Computed values

rev-vdW-DF2 gives the band of the rock of CH3 bonded to C (mixed with the skeletal bend at CH bonded to two C and O; the 5th highest in wavenumber of 5 such; 2 modes per cell) at the reacting site after the step O-H* + Hf(OiPr)4 → O-Hf(OiPr)3* + iPrOH on α-cristobalite SiO2(101) with a single-silanol density of 4.9 nm⁻² (1.6 nm² per periodic cell) (remark: not checked against measurements; the product may have lower forms; less sure, as it couples to atoms that were held) an infrared intensity (per cell, field normal to the surface) of 2.7 km/mol.
r²SCAN+rVV10 predicts that the band of the Al-O stretch of O bonded to Al, Ga and Zn (mixed with the Ga-O stretch of O bonded to Al, Ga and Zn; skeletal bend at Zn bonded to five O; one mode per cell) at the reacting site before the step AlMe2* → AlMe* + Me* (earlier: AlMe3 monomer dissociates at its bond to Me) on bare amorphous InGaZnO4 (1.2 nm² cell) (remark: not checked against measurements; one small patch, and a learned potential made the glass) has an infrared intensity (per cell, field normal to the surface) of 42 km/mol.
r²SCAN+rVV10 gives the band of the O-H stretch of hydrogen-bonded OH bonded to two Al (the lower in wavenumber of 2 such; one mode per cell) at the reacting site before the step O-H* + HfCl4 → O-HfCl3* + HCl on amorphous Al2O3 surface carrying 7.2 × 10¹⁴ OH/cm² (1.1 nm² per periodic cell) (remark: not checked against measurements; one small patch, and a learned potential made the glass; other bonds also changed, which the equation doesn't show) an infrared intensity (per cell, field normal to the surface) of 51 km/mol.
PBEsol predicts that the band of the bend of CH bonded to three Si (2 modes per cell) at the reacting site after the step SiH4(g) → SiH3* + H* (at an atom of a step's edge and the lower terrace's nearest (bare Si and bare C); with very narrow terraces) on otherwise H-covered 4H-SiC(000-1) with bilayer steps (2.6 nm² cell) (remark: not checked against measurements; the product may have lower forms) has an infrared intensity (per cell, field normal to the surface) of 0.2 km/mol.
PBEsol gives the band of the N-H stretch of hydrogen-bonded NH2 bonded to Al (one mode per cell) at the reacting site before the step N-H* + N-Hf(NH2)3* → (N)2Hf(NH2)2* + NH3 (earlier: HfCl4 binds at N-H and loses Cl as HCl, then NH3 replaces the grafted group's Cl with NH2, releasing HCl (three times)) on AlN(10-10) with 1 ML NH2 atop surface Al and 1 ML H atop surface N (one per site) (0.9 nm² per periodic cell) (remark: not checked against measurements; another conformer than in r2SCAN+rVV10) an infrared intensity (per cell, field normal to the surface) of 12 km/mol.
rev-vdW-DF2 predicts that the band of the Si-N stretch of NH2 bonded to Si (mixed with the motion of the slab's own bonds; 3 modes per cell) at the reacting site after the step N-H* + SiMe3(NMe2) → N-SiMe2(NMe2)* + CH4 on (0001) surface of β-Si3N4 bearing 6.0 NH2 and 6.0 NH per square nanometer (1.5 nm² per periodic cell) (remark: not checked against measurements; the product may have lower forms) has an infrared intensity (per cell, field normal to the surface) of 30 km/mol.
PBEsol gives the band of the skeletal bend at C bonded to O, two Ru and W (mixed with the skeletal bend at C bonded to O and W; skeletal bend at W bonded to five C and four Ru; the highest in wavenumber of 3 such; one mode per cell) at the reacting site after the step W(CO)6 → W(CO)5* + CO* on clean (0001) surface of ruthenium (1.0 nm² per periodic cell) (remark: not checked against measurements; the product may have lower forms) an infrared intensity (per cell, field normal to the surface) of 23 km/mol.
PBEsol gives the band of the Hf-O stretch of OH bonded to Hf (one mode per cell) at the reacting site after the step O-H* + RuCp2 → O-Ru(C5H5)* + CpH on hydroxylated monoclinic HfO2(-111), with 2.3 terminal OH and 2.3 bridging OH per nm² (1.3 nm² cell) (remark: not checked against measurements; the product may have lower forms; less sure, as it couples to atoms that were held; rough, from few k-points) an infrared intensity (per cell, summed over both in-plane directions) of 47 km/mol.
PBEsol predicts that the band of the bend of SH bonded to Ge (the higher in wavenumber of 2 such; one mode per cell) at the reacting site before the step S-H* + SiMe3(NMe2) → S-SiMe3* + HNMe2 on Ge(100)-(2×1) with 0.5 ML SH and 0.5 ML H (one of each on every dimer, SH all on one side of the row) (1.3 nm² per periodic cell) (remark: not checked against measurements; rough, from few k-points) has an infrared intensity (per cell, summed over both in-plane directions) of 140 km/mol.
r²SCAN+rVV10 predicts that the band of the umbrella of CH3 bonded to C (one mode per cell) at the reacting site after the step EtSH → SEt* + H* (EtSH dissociates at a bond to H) on clean (110) surface of molybdenum (1.1 nm² per periodic cell) (remark: not checked against measurements; the product may have lower forms) has an infrared intensity (per cell, field normal to the surface) of 0.1 km/mol.
rev-vdW-DF2 gives the band of the torsion of CH3 bonded to N (mixed with the motion of the slab's own bonds; 3 modes per cell) at the reacting site after the step HfCp(NMe2)3 → Hf(C5H5)(NMe2)2* + NMe2* on clean silicon (100) surface with p(2×2) dimer buckling (1.2 nm² per periodic cell) (remark: not checked against measurements; the product may have lower forms; less sure, as it couples to atoms that were held) an infrared intensity (per cell, field normal to the surface) of 0.8 km/mol.
r²SCAN+rVV10 predicts that the band of the umbrella of CH3 bonded to N (mixed with the antisymmetric deformation of CH3 bonded to N; antisymmetric deformation of CH3 bonded to Si; 2 modes per cell) at the reacting site after the step SiMe3(NMe2) → SiMe3* + NMe2* on ZrO2(-111) (monoclinic, clean surface) (1.3 nm² per periodic cell) (remark: not checked against measurements; the product may have lower forms) has an infrared intensity (per cell, field normal to the surface) of 1.6 km/mol.